Calculated properties

| formula | space group | system | functional | remark | result | experiment |
|---|---|---|---|---|---|---|
| monoclinic LiCuO₂ | C2/m | - | r²SCAN+rVV10 | - | calculated density 4.66 g/cm^3; cohesive energy Ec 4.15 eV/atom | - |
| tetragonal ReRh₂Pt | P4mm | - | DFT-PBEsol | - | total magnetic moment per atom 0.00 μB/atom | - |
| orthorhombic LiAg₂VO₄ | Pmn2₁ | - | DFT-r2SCAN | - | average volume per atom 13.2 Å³/atom | - |
| Ag on Ag(100) at +2% strain, at 425 K and 100 ML/s | - | - | VASP (PBE) | - | diffusion barrier on the terrace 0.470 eV; step-down diffusion barrier 0.600 eV; log10 of the island density in cm⁻² 12.46; proportion of seed left uncovered after 1 monolayers 13.1 %; atoms incorporated in the seed via site exchange 0.0 % | - |
| cubic ordered Na₀.₅Li₀.₅BaH₃ | Fm3̄m | start: r²SCAN | GW (G₀W₀@r²SCAN) | - | computed VBM–CBM gap 4.17 eV | - |
| monoclinic Cs₂BaW₂O₈ | C2/c | - | DFT-r2SCAN | - | average volume per atom 20.1 Å³/atom | - |
| tetragonal HoNi₄P₂ | P4₂/mnm | - | DFT-r2SCAN | - | calculated density 8.69 g/cm^3; decomposition energy ΔEd (compound minus competing phases) 3 meV/atom; electronic density of states at the Fermi level N(EF) 0.70 per eV per atom | - |
| Pd₃Au/Ir(111) surface | - | - | RPBE with the computational hydrogen electrode | - | ORR overpotential 0.528 V; HER overpotential η_HER 0.01 V | - |
| tetragonal zirconium orthogermanate | I4₁/a | - | DFT-r2SCAN | - | calculated density 6.02 g/cm^3; decomposition energy ΔEd (compound minus competing phases) -15 meV/atom; cohesive energy Ec 6.29 eV/atom | - |
| Ca3Mg3AlSi2 | P-62m | (11-21) surface | DFT-r2SCAN | on the CaSi side of (11−21), nearest to Ca and Si | r2SCAN H₂* dissociation barrier 0.00 eV; ETS(H₂ dissociation, r²SCAN) -0.13 eV | - |
| Si: the Si(001) surface with 1 As, 1 P, 1 Si and 2 H added, structure 29b62d | - | - | Our DFT code (PBEsol) | - | energy relative to the starting structure 0.92 eV | - |
| tetragonal Nd₂NiSb₂ | P4̄m2 | - | DFT-r2SCAN | 4f moments left out | total magnetic moment per atom 0.00 μB/atom | - |
| (001) orthorhombic ordered TmNi₂In₀.₅Ga₀.₅ surface | Pmm2 | - | learned potential, on a structure that it relaxed and DFT didn't | - | E_ads(H) from an ML potential on its own relaxed geometry without DFT relaxation -0.33 eV; E_ads(N) from an ML potential on its own relaxed geometry without DFT relaxation -0.65 eV; adsorption energy of H relative to that of N from a machine-learned potential, on a structure relaxed with that potential rather than DFT 0.33 eV | - |
| tetragonal Zr₈P₉Se₇ | P4mm | - | r²SCAN+rVV10 | - | formation energy -1.29 eV/atom | - |
| orthorhombic tungsten hemicarbide | Pbcn | - | DFT-r2SCAN | - | formation energy -0.01 eV/atom | W2C (P-3m1): formation enthalpy -26.4 kJ/mol, or -0.0912 eV/atom (298 K) |
| orthorhombic CuSe₃Br | Pmna | - | r²SCAN+rVV10 | - | formation energy -0.18 eV/atom | - |